silver zinc indium antimonide (Ag7Zn2InSb2) (space group #65) | DFT (r2SCAN) | small-sphere absorption in water over the 400–700 nm range 14 μm²/μm³ | small-sphere absorption in water over the 700–1350 nm range 3.5 μm²/μm³
zirconium gold zinc carbide (Zr4AuZnC2) (space group #187) | DFT (r2SCAN) | small-sphere absorption in water over the 400–700 nm range 15 μm²/μm³ | small-sphere absorption in water over the 700–1350 nm range 8.0 μm²/μm³
Pd7Cu4Ag intermetallic (space group #12) | DFT (r2SCAN) | small-sphere absorption in water over the 400–700 nm range 19 μm²/μm³ | small-sphere absorption in water over the 700–1350 nm range 3.9 μm²/μm³
Sr2Ir3CuAs4 (space group P-4m2) | DFT (r2SCAN) | small-sphere absorption in water over the 400–700 nm range 26 μm²/μm³ | small-sphere absorption in water over the 700–1350 nm range 6.7 μm²/μm³
Y3Cu2Au intermetallic (space group #164) | DFT (r2SCAN) | small-sphere absorption in water over the 400–700 nm range 30 μm²/μm³ | small-sphere absorption in water over the 700–1350 nm range 6.3 μm²/μm³
Sc4RuPd2In intermetallic (space group #166) | DFT (r2SCAN) | small-sphere absorption in water over the 400–700 nm range 21 μm²/μm³ | small-sphere absorption in water over the 700–1350 nm range 9.3 μm²/μm³
Tb3Au3Ga8 intermetallic (space group #71) | DFT (r2SCAN) | small-sphere absorption in water over the 400–700 nm range 10 μm²/μm³ | small-sphere absorption in water over the 700–1350 nm range 3.3 μm²/μm³
Cr3Rh intermetallic (space group #223) | DFT (r2SCAN) | small-sphere absorption in water over the 400–700 nm range 9.6 μm²/μm³ | small-sphere absorption in water over the 700–1350 nm range 3.6 μm²/μm³
MnRhIr2 intermetallic (space group #139) | DFT (r2SCAN) | small-sphere absorption in water over the 400–700 nm range 8.4 μm²/μm³ | small-sphere absorption in water over the 700–1350 nm range 2.5 μm²/μm³
BaIr2GeAs (space group I4mm) | DFT (r2SCAN) | small-sphere absorption in water over the 400–700 nm range 16 μm²/μm³ | small-sphere absorption in water over the 700–1350 nm range 5.0 μm²/μm³
barium platinum gold arsenide (BaPtAuAs2) (space group #129) | DFT (r2SCAN) | small-sphere absorption in water over the 400–700 nm range 20 μm²/μm³ | small-sphere absorption in water over the 700–1350 nm range 7.6 μm²/μm³
CaSc4In5 intermetallic (space group #123) | DFT (r2SCAN) | small-sphere absorption in water over the 400–700 nm range 16 μm²/μm³ | small-sphere absorption in water over the 700–1350 nm range 4.6 μm²/μm³
aluminum phosphide (AlP3) (space group #166) | DFT (r2SCAN) | small-sphere absorption in water over the 400–700 nm range 5.5 μm²/μm³ | small-sphere absorption in water over the 700–1350 nm range 0.44 μm²/μm³
terbium ruthenium phosphide (TbRu4P12) (space group #204) | DFT (r2SCAN) | small-sphere absorption in water over the 400–700 nm range 5.6 μm²/μm³ | small-sphere absorption in water over the 700–1350 nm range 1.6 μm²/μm³
calcium palladium silicide (Ca2Pd2Si) (space group #43) | DFT (r2SCAN) | small-sphere absorption in water over the 400–700 nm range 26 μm²/μm³ | small-sphere absorption in water over the 700–1350 nm range 5.3 μm²/μm³
Ba5Pt2In intermetallic (space group #71) | DFT (r2SCAN) | small-sphere absorption in water over the 400–700 nm range 30 μm²/μm³ | small-sphere absorption in water over the 700–1350 nm range 9.4 μm²/μm³